Calculated properties

[HSE06 hybrid DFT] orthorhombic Pb3ZnSTe3 (Amm2), Cl on the S site (ClS), 1-in-4 replacement: theoretical largest eigenvalue gap in the neighborhood of the Fermi level = 1.286 eV, theoretical HOMO-LUMO gap = 0.000 eV
[BEEF-vdW] rhombohedral Y4SeS2 (R-3m), Cl on the S site (ClS), 1-in-8 replacement: DOS within ~0.4 eV of EF = 0.618 states/eV per atom
[mBEEF] cubic Ti6Ir7Al16 (Fm-3m), Pd on the Ir site (PdIr) (site 1 of 2), 1-in-7 replacement: DOS within ~0.4 eV of EF = 0.435 states/eV per atom
[MACE-MPA-0 (machine-learned potential)] tetragonal ordered Hf0.25Zr0.75O2 (I-42m), neutral antisite Zr on the Hf sublattice (ZrHf), 48-atom cell, μi = μi(pure element): defect formation enthalpy ΔHf = 0.60 eV